Calculations on HoRhSi (space group Pnma, orthorhombic) with r2SCAN meta-GGA yield a colour CIELAB (L*) of 73, a colour CIELAB (a*) of -4, a colour CIELAB (b*) of 2 and a colour CIELAB (C*) of 4.

Calculations on HfZn2Al5 (space group C2/m, monoclinic) with r2SCAN meta-GGA yield a colour CIELAB (L*) of 85, a colour CIELAB (a*) of 0.00, a colour CIELAB (b*) of 0.00 and a colour CIELAB (C*) of 1.

Calculations on Ta3VMo4 (space group P4/mmm, tetragonal) with r2SCAN meta-GGA yield a colour CIELAB (L*) of 78, a colour CIELAB (a*) of 1, a colour CIELAB (b*) of -1 and a colour CIELAB (C*) of 1.

Calculations on Na2SnBr5 (space group Cmcm, orthorhombic) with r2SCAN+rVV10 yield a colour CIELAB (L*) of 39, a colour CIELAB (a*) of 1, a colour CIELAB (b*) of 0.00 and a colour CIELAB (C*) of 1.

With r2SCAN meta-GGA, we obtain for ThPaNi2As2 (space group P-3m1, trigonal) a colour CIELAB (L*) of 74, a colour CIELAB (a*) of -4, a colour CIELAB (b*) of 3 and a colour CIELAB (C*) of 5.

With r2SCAN meta-GGA, we obtain for antiperovskite manganese copper nitride a colour CIELAB (L*) of 74, a colour CIELAB (a*) of -3, a colour CIELAB (b*) of 7 and a colour CIELAB (C*) of 8.

With r2SCAN meta-GGA, we obtain for CaMgZn17 (space group R3m, rhombohedral) a colour CIELAB (L*) of 89, a colour CIELAB (a*) of -1, a colour CIELAB (b*) of -1 and a colour CIELAB (C*) of 2.

With r2SCAN meta-GGA, we obtain for Mg4Pd2InAl (space group P-6m2, hexagonal) a colour CIELAB (L*) of 81, a colour CIELAB (a*) of 3, a colour CIELAB (b*) of 7 and a colour CIELAB (C*) of 7.

With r2SCAN meta-GGA, we obtain for Sm2Pt6P3 (space group I41/amd, tetragonal) a colour CIELAB (L*) of 74, a colour CIELAB (a*) of -1, a colour CIELAB (b*) of 7 and a colour CIELAB (C*) of 7.

Calculations on Mg4PdAu5 (space group C2/m, monoclinic) with r2SCAN meta-GGA yield a colour CIELAB (L*) of 90, a colour CIELAB (a*) of 0.00, a colour CIELAB (b*) of 5 and a colour CIELAB (C*) of 5.

With r2SCAN meta-GGA, we obtain for BaPd2GaAl2 (space group Cmcm, orthorhombic) a colour CIELAB (L*) of 79, a colour CIELAB (a*) of -2, a colour CIELAB (b*) of 4 and a colour CIELAB (C*) of 4.

With r2SCAN+U+rVV10, we obtain for K2CoBr2Cl4 (space group C2/m, monoclinic) a colour CIELAB (L*) of 34, a colour CIELAB (a*) of 1, a colour CIELAB (b*) of -21 and a colour CIELAB (C*) of 21.

Calculations on YRuZn2 (space group P21/m, monoclinic) with r2SCAN meta-GGA yield a colour CIELAB (L*) of 81, a colour CIELAB (a*) of 0.00, a colour CIELAB (b*) of 5 and a colour CIELAB (C*) of 5.

Calculations on YbGa4 (space group C2/m, monoclinic) with r2SCAN meta-GGA yield a colour CIELAB (L*) of 81, a colour CIELAB (a*) of 0.00, a colour CIELAB (b*) of -2 and a colour CIELAB (C*) of 2.

Calculations on TaMoB3 (space group Cmcm, orthorhombic) with r2SCAN meta-GGA yield a colour CIELAB (L*) of 84, a colour CIELAB (a*) of -1, a colour CIELAB (b*) of 10 and a colour CIELAB (C*) of 10.

Calculations on Sc6MgAl5 (space group Cmmm) with r2SCAN meta-GGA yield a colour CIELAB (L*) of 82, a colour CIELAB (a*) of 0.00, a colour CIELAB (b*) of 4 and a colour CIELAB (C*) of 4.

Calculations on IrAg2Zn8 (space group Immm, orthorhombic) with r2SCAN meta-GGA yield a colour CIELAB (L*) of 79, a colour CIELAB (a*) of 2, a colour CIELAB (b*) of -1 and a colour CIELAB (C*) of 3.

Calculations on Ag2AuZn (space group I4/mmm, tetragonal) with r2SCAN meta-GGA yield a colour CIELAB (L*) of 95, a colour CIELAB (a*) of -1, a colour CIELAB (b*) of 12 and a colour CIELAB (C*) of 12.

Calculations on Ag2CuGeTe4 (space group I-4, tetragonal) with r2SCAN+rVV10 yield a colour CIELAB (L*) of 55, a colour CIELAB (a*) of 6, a colour CIELAB (b*) of -8 and a colour CIELAB (C*) of 9.

With r2SCAN meta-GGA, we obtain for PtAu8 (space group I4/mmm, tetragonal) a colour CIELAB (L*) of 81, a colour CIELAB (a*) of 2, a colour CIELAB (b*) of 7 and a colour CIELAB (C*) of 8.

With r2SCAN meta-GGA, we obtain for Mn3Ni4Ga (space group I4/mmm, tetragonal) a colour CIELAB (L*) of 74, a colour CIELAB (a*) of -1, a colour CIELAB (b*) of 5 and a colour CIELAB (C*) of 6.

Calculations on Mg6PdPt5 (space group Cmmm, orthorhombic) with r2SCAN meta-GGA yield a colour CIELAB (L*) of 83, a colour CIELAB (a*) of 2, a colour CIELAB (b*) of 2 and a colour CIELAB (C*) of 3.

With r2SCAN meta-GGA, we obtain for Ag2AlS3 (space group Imm2) a colour CIELAB (L*) of 38, a colour CIELAB (a*) of 10, a colour CIELAB (b*) of -9 and a colour CIELAB (C*) of 13.

With r2SCAN meta-GGA, we obtain for Zr3VFe4 (space group P4/mmm) a colour CIELAB (L*) of 77, a colour CIELAB (a*) of 0.00, a colour CIELAB (b*) of 2 and a colour CIELAB (C*) of 2.

With r2SCAN meta-GGA, we obtain for La2ScRh4Si3 (space group P-4m2, tetragonal) a colour CIELAB (L*) of 73, a colour CIELAB (a*) of -2, a colour CIELAB (b*) of 1 and a colour CIELAB (C*) of 2.

Calculations on Mg5Ga2Sn (space group I4/mcm, tetragonal) with r2SCAN meta-GGA yield a colour CIELAB (L*) of 86, a colour CIELAB (a*) of 0.00, a colour CIELAB (b*) of -2 and a colour CIELAB (C*) of 2.

Calculations on Ti2PdAl8 (space group P4/mmm, tetragonal) with r2SCAN meta-GGA yield a colour CIELAB (L*) of 77, a colour CIELAB (a*) of 1, a colour CIELAB (b*) of -1 and a colour CIELAB (C*) of 1.

With r2SCAN meta-GGA, we obtain for Ba2MgAu (space group Amm2) a colour CIELAB (L*) of 80, a colour CIELAB (a*) of 6, a colour CIELAB (b*) of 11 and a colour CIELAB (C*) of 13.

With r2SCAN meta-GGA, we obtain for AuZn2 (space group Cmcm, orthorhombic) a colour CIELAB (L*) of 89, a colour CIELAB (a*) of 0.00, a colour CIELAB (b*) of 3 and a colour CIELAB (C*) of 3.

With r2SCAN meta-GGA, we obtain for SrRh6GeSb3 (space group P-6m2) a colour CIELAB (L*) of 77, a colour CIELAB (a*) of -2, a colour CIELAB (b*) of -1 and a colour CIELAB (C*) of 2.

With r2SCAN meta-GGA, we obtain for TiNiP2 (space group P4/nmm, tetragonal) a colour CIELAB (L*) of 81, a colour CIELAB (a*) of 0.00, a colour CIELAB (b*) of 1 and a colour CIELAB (C*) of 1.

With r2SCAN meta-GGA, we obtain for BaZnGe (space group P63/mmc, hexagonal) a colour CIELAB (L*) of 69, a colour CIELAB (a*) of 7, a colour CIELAB (b*) of 6 and a colour CIELAB (C*) of 9.